Computed values

compound & space group & system & theory & remark & result \\
\hline
LiAlSe2 (lithium aluminum selenide) & No. 122 & - & LDA & - & E_f -1.08 eV atom⁻¹ \\
Zr3AlS & Cmcm & neutral S-on-Al antisite, 30-atom cell & r2SCAN & - & density of electronic states g(E) within roughly 0.4 eV on either side of the Fermi level 0.571 states/eV per atom \\
SiN2 & Pa-3 & (001) surface, 6.7 Å film & r2SCAN & - & valence band maximum below the vacuum level 6.06 eV \\
Ga2In3Te5(1 1 0) slab & No. 139 & 12.1 Å thick film & HSE06 & doubtful: it includes the strain energy of another functional's geometry & specific surface energy 0.16 J m-2 \\